With DFT (r2SCAN), we obtain for a (010) slab of monoclinic SrSn₅Te₆ (strontium tin telluride) (space group C2/m, #12) (20.2 Å film) an ionisation energy of 4.84 eV. Calculations on ZrFeRhGa (space group F-43m) with MACE-MPA-0 (machine-learned potential) yield a vL (polycrystal) of 5.307 km/s, a polycrystalline shear wave velocity of 2.710 km/s and a ΘD (elastic) of 366.0 K. Calculations on LaIrO4 (space group P21/c) with MACE-MPA-0 (machine-learned potential) (remark: without LO-TO splitting) yield a highest optical phonon frequency at Γ of 626 cm⁻¹. With hybrid DFT (HSE06), we obtain for a neutral As vacancy (site 5 of 6) in Ga3Al5As8 (space group Pmm2) (64-atom cell, from the pure elements) (remark: doubtful: it includes the strain energy of another functional's geometry) an E_form of 4.37 eV. With rev-vdW-DF2, we obtain for a (112̄0) slab of rhombohedral CuIrS₂ (copper iridium sulfide) (space group R3̄m, #166) (10.7 Å film) an electron affinity χ of 5.11 eV. Calculations on a neutral missing Ni atom in tetragonal Zr₂RhNiCu₂In₂ (space group P4̄m2, #115) (32-atom cell, from the pure elements) with hybrid DFT (HSE06) (remark: doubtful: it includes the strain energy of another functional's geometry) yield an E_form of 1.35 eV. With DFT-LDA, we obtain for tetragonal NbV₄W₅ intermetallic (space group P4/mmm, #123) a D(E) averaged from about 0.2 eV below to about 0.2 eV above EF of 0.771 states/eV per atom. Calculations on the (010) surface of Cd4HgSeTe4 (space group Cm) (9.1 Å film) with DFT (r2SCAN) yield an electron affinity χ of 3.97 eV. With rVV10, we obtain for a (001) slab of tetragonal IrNi₂ intermetallic (space group I4/mmm, #139) (15.4 Å film) a D(E) averaged from about 0.2 eV below to about 0.2 eV above EF of 1.748 states/eV per atom. With mBEEF, we obtain for a sheet of monoclinic HfSe₃ (hafnium triselenide) (space group P2₁/m, #11) (2 layers) an electron affinity χ of 5.04 eV. With DFT (r2SCAN), we obtain for Ga on the In site (site 2 of 3) in hexagonal Pt₃In₂ intermetallic (space group P6₃/mmc, #194) (1 in 16) a D(E) averaged from about 0.4 eV below to about 0.4 eV above EF of 0.205 states/eV per atom. Calculations on a neutral Pd vacancy in Pd2AgCu5 (space group I4/mmm) (32-atom cell) with DFT (r2SCAN) yield a D(E) averaged from about 0.4 eV below to about 0.4 eV above EF of 0.311 states/eV per atom.